DFT results

CaMgO2, (010) film, about 9 Å thick, with Zn for the outermost Mg by r2SCAN → electron affinity 1.3 eV
H6Li2Pt (Fm-3m), (111) surface, 15.3 Å film by TASK → electron affinity 2.3 eV
GaHgSbTe (R3m), (11-20) surface, 11.1 Å film by PBEsol → electron affinity 4.1 eV
ordered InTe0.5Se0.5 (P-3m1), ultrathin sheet, 1 layer by LDA (remark: doubtful) → electron affinity 4.5 eV